Calculations on a Ga atom (bonded to 4 O; 3.71 Å from the defect) at an O vacancy holding two H (charge +2; as one H on metal and a hydroxyl; the missing O was bonded to 2 Ga and 1 Zn; nearest metals Ga at 1.8 Å, Ga at 1.9 Å, Zn at 2.5 Å, Zn at 3.9 Å and Ga at 3.9 Å) in amorphous InGaZnO4 with r²SCAN (remark: such values missed their lab check; a learned potential made the glass; the sign means little, as η is near 1) yield a C_Q (e²qQ/h) of ⁷¹Ga of 12.7 MHz and a η_Q of 0.90.
With PBEsol ΔSCF on r2SCAN+rVV10 geometries, we obtain for an O atom (in C2H8AlHfO3; bonded to H, Al and Hf) of the adsorbed product of the step Hf-O-H* + AlMe3 → Hf-O-AlMe2* + CH4 (earlier: HfCl4 binds at O-H and loses Cl as HCl, then H2O replaces the grafted group's Cl with OH, releasing HCl (three times)) on OH-terminated α-cristobalite SiO2(101) bearing 4.9 single Si–OH groups per square nanometer (surface coverage 0.61 nm⁻²) (remark: its lab check passed, but had no case like this; the product may have lower forms) an O 1s core-level binding energy (CLBE, from the surface's pre-adsorption vacuum level, aligned to one measured peak) of 538.79 eV and an O 1s binding energy shift relative to the substrate peak of 0.85 eV.